| Crystal | Case | Functional | Remark | Result |
|---|---|---|---|---|
| amorphous multicomponent oxide with In, Ga and Zn cations in a mole ratio of 10:1:1 | O atom (bonded to 3 In at 1.99 to 2.16 Å), defect-free, quenched sample 4 | r2SCAN | such values missed their lab check; a learned potential made the glass; the sign means little, as η is near 1 | C_Q(¹⁷O) 4.32 MHz; quadrupolar asymmetry 0.93 |
| amorphous InGaZnO4 quenched at 270 K/ps | O atom (bonded to 1 In, 1 Ga and 2 Zn; 2.41 Å from the defect) at an O vacancy (charge +2; the missing O was bonded to 2 In and 2 Zn; nearest metals Zn at 1.6 Å, Zn at 1.9 Å, In at 2.5 Å, In at 2.6 Å and Ga at 3.0 Å) | LAK on r²SCAN geometries | such values missed their lab check; a learned potential made the glass; includes a lasting rearrangement of the glass | C_Q(¹⁷O) -1.89 MHz |
| a-InZnO (In:Zn = 1:5) | O atom (bonded to 4 Zn; to 5 Zn without the defect; 3.97 Å from the defect) at interstitial H (charge -1; as a hydroxyl; nearest metals Zn at 2.3 Å, Zn at 2.3 Å, Zn at 2.6 Å, Zn at 2.7 Å and Zn at 2.9 Å) | r2SCAN | such values missed their lab check; a learned potential made the glass; it may ionize in a larger cell; metals trap two of the electrons, and in HSE06 such forms are almost never as stable as charge +1 | C_Q(¹⁷O) 2.27 MHz; quadrupolar asymmetry 0.81 |
| amorphous Ga-Zn oxide (Ga:Zn = 1:2) | O atom (bonded to 1 Ga and 3 Zn; 2.81 Å from the defect) at interstitial H (charge +1; as a hydroxyl; nearest metals Zn at 2.5 Å, Zn at 2.5 Å, Zn at 2.7 Å, Zn at 2.9 Å and Zn at 3.2 Å) | r2SCAN | such values missed their lab check; a learned potential made the glass; includes a lasting rearrangement of the glass | C_Q(¹⁷O) 3.50 MHz; quadrupolar asymmetry 0.26 |
| amorphous multicomponent oxide with In, Ga and Zn cations in a mole ratio of 4:1:1 | O atom (bonded to 3 In and 1 Zn; 2.99 Å from the defect) at an O vacancy holding two H (charge 0; as two H on metals; the missing O was bonded to 2 In, 1 Ga and 1 Zn; nearest metals Ga at 2.0 Å, In at 2.4 Å, Zn at 2.4 Å, In at 2.5 Å and In at 3.2 Å) | HSE06 on r²SCAN geometries | such values missed their lab check; a learned potential made the glass | C_Q(¹⁷O) -2.21 MHz |
| amorphous multicomponent oxide with In, Ga and Zn cations in a mole ratio of 5:1:3 | O atom (bonded to 2 In, 1 Ga and 1 Zn at 1.90 to 2.35 Å), defect-free, quenched sample 4 | LAK on r²SCAN geometries | such values missed their lab check; a learned potential made the glass | C_Q(¹⁷O) 2.46 MHz |
| glassy Ga2O3 | O atom (bonded to 3 Ga; 3.32 Å from the defect) at an O vacancy (charge 0; the missing O was bonded to 3 Ga; nearest metals Ga at 1.4 Å, Ga at 1.5 Å, Ga at 2.3 Å, Ga at 3.2 Å and Ga at 3.6 Å) | LAK on r²SCAN geometries | such values missed their lab check; a learned potential made the glass | C_Q(¹⁷O) 3.77 MHz |
| a-InZnO (In:Zn = 2:1) | O atom (bonded to 3 In and 1 Zn; 3.42 Å from the defect) at interstitial H (charge +1; as a hydroxyl; nearest metals In at 2.6 Å, In at 2.6 Å, Zn at 2.7 Å, Zn at 2.8 Å and Zn at 3.0 Å) | r2SCAN | such values missed their lab check; a learned potential made the glass; includes a lasting rearrangement of the glass | C_Q(¹⁷O) -1.07 MHz; quadrupolar asymmetry 0.52 |